Calculations on a Zn atom (in CH3Zn; bonded to C, and to 2 Ru of the surface) of reacted ZnMe2 (split into CH3Zn (on Ru) and CH3 (on Al and Ru)) on pristine RuAl (110) facet (1.00 nm⁻² coverage) with r2SCAN+rVV10 (remark: other products may be lower) yield a Zn-C bond distance of 1.94 Å, a shortest Zn–Ru bond length to the surface of 2.53 Å, a longest adsorbate–surface Zn–Ru bond of 2.54 Å and a Δz above the uppermost heavy atom of the adsorbate-free surface of 2.0 Å.

Calculations on a Zn atom (in C2H5Zn; bonded to C, and to 3 W of the surface) of reacted ZnEt2 (split into C2H5Zn (on W) and C2H5 (on W)) on bare W(110) (coverage 0.88 per nm²) with r2SCAN+rVV10 (remark: other products may be lower) yield a Zn-C bond distance of 1.96 Å, a shortest Zn–W bond length to the surface of 2.71 Å, a longest adsorbate–surface Zn–W bond of 2.80 Å and a Δz above the uppermost heavy atom of the adsorbate-free surface of 2.1 Å.

Calculations on a Zn atom (in CH3Zn; bonded to C, and to 2 Si and 2 Ni of the surface) of reacted ZnMe2 (split into CH3Zn (on Ni and Si) and CH3 (on Si)) on bare NiSi(010), in the setting Pnma, whose b is the shortest axis (coverage 0.89 per nm²) with r2SCAN+rVV10 (remark: the thin slab distorts; the surface is metastable, as it has a lower form; other products may be lower) yield a Zn-C bond distance of 2.05 Å, a shortest Zn–Si bond length to the surface of 2.37 Å, a longest adsorbate–surface Zn–Si bond of 2.57 Å, a shortest Zn–Ni bond length to the surface of 2.45 Å, a longest adsorbate–surface Zn–Ni bond of 2.76 Å and a Δz above the uppermost heavy atom of the adsorbate-free surface of 1.1 Å.

Calculations on a Zn atom (in C2H5Zn; bonded to C, and to 2 O of the surface) of the adsorbed product of the step O-H* + ZnEt2 → O-ZnEt* + C2H6 on hydroxylated wurtzite ZnO(0001), with 5.6 bridging OH per nm² (coverage 0.92 per nm²) with r2SCAN+rVV10 (remark: the slab has an unscreened polarization field; the product may have lower forms) yield a Zn-C bond distance of 1.96 Å, a shortest Zn–O bond length to the surface of 1.87 Å, a longest adsorbate–surface Zn–O bond of 2.02 Å and a Δz above the uppermost heavy atom of the adsorbate-free surface of 1.2 Å.

With r2SCAN+rVV10, we obtain for a Zn atom (in CH3Zn; bonded to C, and to Si of the surface) of reacted ZnMe2 (split into CH3Zn (on Si) and CH3 (on Si)) on bare Si(100), with buckled dimers (p(2×2)) (coverage 0.85 per nm²) (remark: other products may be lower) a Zn-C bond distance of 1.92 Å, an interatomic distance of the Zn-Si bond (adsorbate to substrate) of 2.33 Å and a Δz above the uppermost heavy atom of the adsorbate-free surface of 1.9 Å.

With r2SCAN+rVV10, we obtain for a Zn atom (in C2H5Zn; bonded to C, and to 3 Ru of the surface) of the adsorbed product of the step ZnEt2 → ZnEt* + Et* on Ru(0001) with a quarter monolayer of atomic oxygen adsorbed at hcp hollows in a (2×2) arrangement (0.99 nm⁻² coverage) (remark: the product may have lower forms) a Zn-C bond distance of 1.95 Å, a shortest Zn–Ru bond length to the surface of 2.59 Å, a longest adsorbate–surface Zn–Ru bond of 2.69 Å and a Δz above the uppermost heavy atom of the adsorbate-free surface of 1.0 Å.

Calculations on a Zn atom (in CH3Zn; bonded to C, and to 2 O of the surface) of reacted ZnMe2 (split into CH3Zn (on O) and CH3 (on In)) on bare amorphous InGaZnO4 (coverage 0.86 per nm²) with r2SCAN+rVV10 (remark: one small patch, and a learned potential made the glass; other products may be lower) yield a Zn-C bond distance of 1.93 Å, a shortest Zn–O bond length to the surface of 1.95 Å, a longest adsorbate–surface Zn–O bond of 2.06 Å and a Δz above the uppermost heavy atom of the adsorbate-free surface of -0.4 Å.

Calculations on a Zn atom (in C2H5Zn; bonded to C, and to Ge of the surface) of reacted ZnEt2 (split into C2H5Zn (on Ge) and C2H5 (on Si)) on Si0.5Ge0.5(100)-(2×1), with one H on each dimer atom (coverage 0.82 per nm²) with r2SCAN+rVV10 (remark: one random arrangement of the alloy; other products may be lower) yield a Zn-C bond distance of 1.94 Å, an interatomic distance of the Zn-Ge bond (adsorbate to substrate) of 2.36 Å and a Δz above the uppermost heavy atom of the adsorbate-free surface of 2.4 Å.